Task: estimate the rSCAN result for RbAlSi (P-6m2).
Answer: electron effective mass 0.29 m_e

Task: estimate the DFT-PBEsol result for monoclinic S₂SeSr₅Te₂ (C2/m, #12).
Answer: formation energy -2.0 eV/atom